1. 4H-SiC, Si antisite on the C site (Si_C), 4H phase, 0 charge state, C_3v configuration: RPBE at r²SCAN's lattice mean separation of the defect's silicon atom from 4 neighbouring silicon atoms 2.151 angstrom
2. Si, complex formed by a native Si interstitial and substitutional Ge (Si_i–Ge_Si), q = +2, C2v: HSE06 at r²SCAN's lattice average distance between the defect Si atom and 4 neighboring Si atoms (64-site supercell, single k-point) 2.467 angstrom